Simulation summary

Task: estimate the PBEsol result for In4GeBi2Te [I-42m] (on the lattice of In4GeSb2Te).
Answer: shear modulus (Hill average) 15.87 GPa, Young's modulus (Hill average) 42.83 GPa, elastic constant C11 61.22 GPa, elastic constant C12 40.67 GPa, elastic constant C13 40.43 GPa and elastic constant C33 62.55 GPa

Task: estimate the MACE-MPA-0 (machine-learned potential) result for Pt2Se5TeZr [Cm].
Answer: shear modulus (Hill average) 6.07 GPa, Young's modulus (Hill average) 16.66 GPa, Poisson's ratio (Hill average) 0.373, longitudinal speed of sound in a polycrystal 2.073 km/s, transverse speed of sound in a polycrystal 0.933 km/s and elastic Debye temperature 105.0 K

Task: estimate the EAM (force field) result for Ni4Pt5 [C2/m].
Answer: shear modulus (Hill average) 56.95 GPa, Young's modulus (Hill average) 157.4 GPa, Poisson's ratio (Hill average) 0.382, longitudinal speed of sound in a polycrystal 4.153 km/s, transverse speed of sound in a polycrystal 1.815 km/s and elastic Debye temperature 260.1 K

Task: estimate the MACE-MPA-0 (machine-learned potential) result for VCd3 [Pm-3m].
Answer: shear modulus (Hill average) 24.15 GPa, Young's modulus (Hill average) 64.11 GPa, elastic constant C11 80.89 GPa, elastic constant C12 52.50 GPa, elastic constant C44 34.46 GPa and Poisson's ratio (Hill average) 0.328

Q: What does PET-OMat-S (machine-learned potential) give for Cr2HfN5Ti2 [R-3m] (remark: not the ground state)?
A: The shear modulus (Hill average) is 144.9 GPa, the Young's modulus (Hill average) is 358.2 GPa, the elastic constant C11 is 450.6 GPa, the elastic constant C12 is 145.3 GPa, the elastic constant C13 is 135.1 GPa and the elastic constant C33 is 328.6 GPa.

Q: What does r2SCAN give for HfSe2 [Pca2_1]?
A: The shear modulus (Hill average) is 41.21 GPa, the Young's modulus (Hill average) is 106.6 GPa, the Poisson's ratio (Hill average) is 0.293, the longitudinal speed of sound in a polycrystal is 4.153 km/s and the transverse speed of sound in a polycrystal is 2.245 km/s.

Task: estimate the PET-OMat-S (machine-learned potential) result for Ba2O8Os3 [C2/m].
Answer: shear modulus (Hill average) 31.84 GPa, Young's modulus (Hill average) 86.66 GPa, Poisson's ratio (Hill average) 0.361, longitudinal speed of sound in a polycrystal 4.291 km/s, transverse speed of sound in a polycrystal 2.002 km/s and elastic Debye temperature 268.3 K

Q: What does MACE-MPA-0 (machine-learned potential) give for AlCdCoRh [F-43m]?
A: The shear modulus (Hill average) is 58.54 GPa, the Young's modulus (Hill average) is 155.8 GPa, the elastic constant C11 is 205.2 GPa, the elastic constant C12 is 127.8 GPa, the elastic constant C44 is 77.24 GPa and the Poisson's ratio (Hill average) is 0.331.

Q: What does PET-OMat-S (machine-learned potential) give for CsKCa2Sb2 [P4mm]?
A: The shear modulus (Hill average) is 8.12 GPa, the Young's modulus (Hill average) is 21.12 GPa, the elastic constant C11 is 35.21 GPa, the elastic constant C12 is 5.63 GPa, the elastic constant C13 is 12.54 GPa and the elastic constant C33 is 27.16 GPa.

Task: estimate the MACE-MPA-0 (machine-learned potential) result for Co3Ni2Pt6Rh [I4/mmm].
Answer: shear modulus (Hill average) 101.3 GPa, Young's modulus (Hill average) 265.9 GPa, elastic constant C11 344.9 GPa, elastic constant C12 197.6 GPa, elastic constant C13 189.6 GPa and elastic constant C33 298.7 GPa

Task: estimate the SevenNet-0 (machine-learned potential) result for Sr2ZrHfO6 [C2/m].
Answer: shear modulus (Hill average) 82.26 GPa, Young's modulus (Hill average) 210.0 GPa, Poisson's ratio (Hill average) 0.276, longitudinal speed of sound in a polycrystal 6.475 km/s, transverse speed of sound in a polycrystal 3.600 km/s and elastic Debye temperature 493.5 K

Q: What does MACE-MPA-0 (machine-learned potential) give for Pt2CoAl3 [P4/mmm]?
A: The shear modulus (Hill average) is 63.14 GPa, the Young's modulus (Hill average) is 171.8 GPa, the elastic constant C11 is 284.2 GPa, the elastic constant C12 is 149.0 GPa, the elastic constant C13 is 184.1 GPa and the elastic constant C33 is 243.4 GPa.